Computed values

With r2SCAN+rVV10, we obtain for Ba$_4$PdTeI$_2$ (P2/m, monoclinic) a resistivity times mean free path along worst axis of 152 ×10⁻¹⁶ Ω m² and a spin polarisation of current of 27 %. Calculations on the titanium gold carbide Ti$_3$AuC (P2$_1$/m, monoclinic) with r2SCAN meta-GGA yield a resistivity times mean free path along worst axis of 37.0 ×10⁻¹⁶ Ω m². With r2SCAN+rVV10, we obtain for LiPaTiSe4 (Imma) a resistivity times mean free path along worst axis of 188 ×10⁻¹⁶ Ω m² and a spin polarisation of current of 100 %. With r2SCAN meta-GGA, we obtain for intermetallic Mg$_2$Ga$_8$Al (P4/mmm, tetragonal) a resistivity times mean free path along worst axis of 10.6 ×10⁻¹⁶ Ω m². With r2SCAN meta-GGA, we obtain for the strontium zinc germanide Sr$_2$ZnGe$_2$ (C2/m, monoclinic) a resistivity times mean free path along worst axis of 281 ×10⁻¹⁶ Ω m². Calculations on the strontium magnesium chromium hydride SrMg$_2$CrH$_8$ (P-3m1, trigonal) with r2SCAN meta-GGA yield a resistivity times mean free path along worst axis of 338 ×10⁻¹⁶ Ω m² and a spin polarisation of current of -100 %. With r2SCAN meta-GGA, we obtain for Ta$_4$SnGeC$_2$ (P-6m2, hexagonal) a resistivity times mean free path along worst axis of 24.5 ×10⁻¹⁶ Ω m². Calculations on Sc4FeCu3 (P4/mmm) with r2SCAN meta-GGA yield a resistivity times mean free path along worst axis of 42.2 ×10⁻¹⁶ Ω m². With r2SCAN meta-GGA, we obtain for SmCH (C2/m, monoclinic) a resistivity times mean free path along worst axis of 39.2 ×10⁻¹⁶ Ω m². Calculations on intermetallic Ca$_2$LaIn$_9$ (P4/mmm, tetragonal) with r2SCAN meta-GGA yield a resistivity times mean free path along worst axis of 14.7 ×10⁻¹⁶ Ω m². With r2SCAN meta-GGA, we obtain for the scandium indium aluminum carbide Sc$_2$InAlC (P4/mmm, tetragonal) a resistivity times mean free path along worst axis of 53.9 ×10⁻¹⁶ Ω m². With r2SCAN meta-GGA, we obtain for the zinc niobium selenide ZnNb$_2$Se$_4$ (C2/m, monoclinic) a resistivity times mean free path along worst axis of 68.8 ×10⁻¹⁶ Ω m². With r2SCAN meta-GGA, we obtain for MnAu4Zn7 (P-1) a resistivity times mean free path along worst axis of 22.2 ×10⁻¹⁶ Ω m². Calculations on TiW (Cmmm) with r2SCAN meta-GGA yield a resistivity times mean free path along worst axis of 12.4 ×10⁻¹⁶ Ω m². Calculations on intermetallic Mn$_3$Pt$_4$Zn (Pmmm, orthorhombic) with r2SCAN meta-GGA yield a resistivity times mean free path along worst axis of 36.2 ×10⁻¹⁶ Ω m² and a spin polarisation of current of -2 %. With r2SCAN meta-GGA, we obtain for intermetallic MoPdPt (Pmmn, orthorhombic) a resistivity times mean free path along worst axis of 17.2 ×10⁻¹⁶ Ω m². Calculations on intermetallic Co$_2$NiPt$_9$ (P4/mmm, tetragonal) with r2SCAN meta-GGA yield a resistivity times mean free path along worst axis of 8.63 ×10⁻¹⁶ Ω m² and a spin polarisation of current of 22 %. Calculations on the niobium palladium antimonide Nb$_2$Pd$_9$Sb (P4/mmm, tetragonal) with r2SCAN meta-GGA yield a resistivity times mean free path along worst axis of 46.4 ×10⁻¹⁶ Ω m². Calculations on BaPdSnSb (Cmcm) with r2SCAN+rVV10 yield a resistivity times mean free path along worst axis of 47.4 ×10⁻¹⁶ Ω m². With r2SCAN meta-GGA, we obtain for V2Fe2Co2GeSi (P-4m2) a resistivity times mean free path along worst axis of 36.5 ×10⁻¹⁶ Ω m² and a spin polarisation of current of 85 %. Calculations on the tungsten iridium boride W$_2$IrB$_2$ (Immm, orthorhombic) with r2SCAN meta-GGA yield a resistivity times mean free path along worst axis of 18.2 ×10⁻¹⁶ Ω m². With r2SCAN meta-GGA, we obtain for the lanthanum cobalt rhodium boride La$_2$Co$_2$Rh$_3$B$_4$ (Fmmm, orthorhombic) a resistivity times mean free path along worst axis of 45.8 ×10⁻¹⁶ Ω m². Calculations on Y5Ir2Te2 (Cmce) with r2SCAN+rVV10 yield a resistivity times mean free path along worst axis of 108 ×10⁻¹⁶ Ω m² and a spin polarisation of current of 5 %. With r2SCAN meta-GGA, we obtain for Ba2Au17 (R-3m) a resistivity times mean free path along worst axis of 40.5 ×10⁻¹⁶ Ω m².